Simulation summary

## chalcopyrite BeSiN2 in I-42d, temperature: 300
Boltzmann equation in r2SCAN results
isotropic average of the lattice thermal conductivity at 300 K at the r2SCAN level: 179.4 W/m-K
lattice thermal conductivity along the least conductive direction at 300 K (BTE, r2SCAN): 166.56 W/m-K
max-to-min anisotropy ratio of the phonon thermal conductivity at 300 K from r²SCAN BTE calculations: 1.23
average phonon broadening relative to mode frequency at 300 K from the BTE with the r2SCAN functional: 0.15 %
off-diagonal fraction κOD/κL at 300 K (BTE, r2SCAN): 0.35 %

## Hf2TiPt3Zn3 in P63/mmc
DFT-r2SCAN results
rigidity modulus: 52 GPa
modulus of elasticity in tension: 140 GPa

## SF7B(211) in P23, No. 195
r2SCAN+rVV10 results
surface formation energy: 0.1 J/m2

## Au2Ag3K in Cmmm, No. 65
DFT-r2SCAN results
E_f: -0.1 eV atom⁻¹

## ZrPb6O8 in P21/c, No. 14, gap: HSE06, wavelength: 248, period: 100, width: 30, height: 150
Meep, on r2SCAN with the gap of HSE06 results
WGP transmission T (λ = 248 nm): 41 %

## ZrY2S5 in Pnma, No. 62
DFT-HSE06 results
theoretical smallest direct gap: 2.04 eV

## Sn2ZnO5 in Cmcm, No. 63
DFT-HSE06 results
mean atomic volume: 13 Å3/atom

## AlAgNa2Sb2 in P-4m2, No. 115
DFT-PBEsol results
E_f: -0.3 eV atom⁻¹

## MoNb4Ti3C8 in P-4m2, No. 115
DFT-r2SCAN results
magnetic moment: 0.0 μB/atom

## CdMgNa2P2 in P3m1, No. 156
DFT-r2SCAN results
ρ_calc: 3.38 g/cm³
decomposition energy (negative if stable): 71 meV per atom
cohesive energy Ec: 2.49 eV atom⁻¹

## Zn2HgMgS4(110) in I-42m, No. 121
DFT-r2SCAN results
surface formation energy: 0.5 J/m2

## Tl2Au4S3 in Pmmn
DFT-r2SCAN results
magnetic moment: 0.0 μB/atom

## Cu3CaSe3 in P63/mmc, No. 194
r2SCAN, from the optical spectrum results
plasma frequency ωp of the free electrons: 2.61 eV

## NaCu5S3 in P6322
r2SCAN+rVV10 results
rigidity modulus: 27 GPa
modulus of elasticity in tension: 70 GPa

## ReWCaAgO8 in P2/c, No. 13, temperature: 300
Boltzmann equation in PET-MAD, on a structure that the potential relaxed and DFT didn't results
off-diagonal fraction κOD/κL at 300 K (phonon Boltzmann transport, MLFF): 37.57 %
relative contribution of four-phonon processes to the scattering of heat-carrying modes at 300 K, from the Boltzmann transport equation with a machine-learned potential: 10.6 %
phonon MFP at 50% of cumulative κL at 300 K from the Boltzmann transport equation with an MLIP: 2.9 nm
BTE-calculated a-axis lattice thermal conductivity κL at T = 300 K using a machine learning potential (MLP): 0.96 W/m-K
κph,b (300 K, MLIP + BTE): 0.75 W/m-K
c-axis phonon thermal conductivity κph at T = 300 K (Boltzmann transport equation, MLFF): 1.19 W/m-K

## CoLaTeO6 in P312, No. 149
DFT-r2SCAN results
ρ_calc: 6.01 g/cm³
decomposition energy (negative if stable): -56 meV per atom
cohesive energy Ec: 5.13 eV atom⁻¹

## ZnSe in P4/nmm, No. 129
DFT-HSE06 results
theoretical band-gap energy: 2.7 eV
measured: ZnSe (sphalerite, F-43m): band gap = 2.58 eV (at Γ)

## GaP in R3m, No. 160
DFT-r2SCAN results
theoretical band-gap energy: 1.7 eV
measured: GaP (F-43m): band gap = 2.26 eV (approximate)

## NbTeSe4 in P21/c, No. 14, wavelength: 633, thickness: 10
r2SCAN, for the best-conducting or the mean polarisation results
remark: above a zero of ε1 at 1.74 eV that is too damped to count
lowest plasmon energy for the most conductive or the average polarisation: 19.30 eV

## Mo4SiO8 in F-43m, No. 216, temperature: 900, bands: hse06, carriers: electrons, doping: 19
strained cells' stresses (r2SCAN) results
longitudinal (P-wave) modulus fed into AMSET: 288 GPa

## ZnGaO4B in Pnma, No. 62
DFT-HSE06 results
theoretical smallest direct gap: 4.64 eV
theoretical SOC-corrected band gap: 4.64 eV

## UBiBaKO7 in Imma, No. 74, temperature: 900, bands: hse06, doping: 19
r2SCAN's bands fitted to HSE06's (with spin-orbit coupling) results
band gap (+) or band overlap (−) of the band structure used, in HSE06 with SOC: 2.56 eV

## CuIr4Ti4Li3Si4 in P-43m, No. 215
DFT-r2SCAN results
magnetic moment: 0.0 μB/atom

## In2AsSe in P4/mmm, No. 123
DFT-r2SCAN results
minimum over directions of the phonon-limited resistivity ρ at 300 K (r2SCAN, with SOC correction if any): 13.27 uOhm cm